First-principles data

wurtzite AlN [P63mc], Ga on Al's site next to interstitial N, charge +1, spin 1, about Cs symmetry, nucleus: Al with 4 N at 1.86 to 1.90 Å, 5.28 Å from the atom with the most spin, mean of 2 alike / PBEsol on HSE06 geometries / quadrupole coupling constant C_Q(²⁷Al): -2.63 MHz / local spin population from Voronoi analysis: 0.005 electrons
aqueous oxidation of the SiH(OH)-Si back bond at an edge site of an H-capped Si10 cluster modelling silicon (100), by H₂O₂ with F⁻, nonconcerted oxidation, 3 additional explicit H₂O, 1 M preformed etchant complex / PBE0-D3(BJ)/SMD//B3LYP-D4 (remark: this method missed its lab check) / ΔG‡ at 25 °C (maximum rise in G from the reactants or any prior minimum): 61.7 kJ mol⁻¹ / log10 of the Eyring rate constant per bond (s⁻¹) at 25 °C and 1 M preassociated etchant: 2.0
SiH₃CH₂CHCH₂(a) → CH₂CHCH₂(a) + SiH₃(a), CoSi₂(110), Co/Si termination / rev-vdW-DF2 (remark: this method missed its lab check; the path may rise further; it probably has a faster way to split; only an estimate, as no saddle converged) / activation barrier relative to the adsorbed reactant: 1.01 eV / energy of the activated complex relative to the reactant in the gas phase: -0.36 eV
amorphous In-Ga-O with In:Ga = 1:2, O atom (of a hydroxyl; neighbours Ga at 1.90 Å (which has 4 O), Ga at 1.95 Å (5 O); H at 1.002 Å; 1.0 Å from the defect) at interstitial H (charge +1; as a hydroxyl; nearest metals Ga at 2.2 Å, Ga at 2.4 Å, Ga at 2.5 Å, In at 2.9 Å and Ga at 3.3 Å), 1 eV broadening, energies calibrated against the measured ZnO peak / r2SCAN with a full core hole (remark: such values missed their lab check; a learned potential made the glass) / O K-edge absorption onset at a cross section of 0.25 Mb: 533.61 eV / O K-edge absorption centroid position in the 528–548 eV window: 539.90 eV / energy of the 1st of 2 peaks in the oxygen K-edge X-ray absorption spectrum: 537.2 eV / hν at the 2nd of 2 O K-edge absorption maxima: 539.9 eV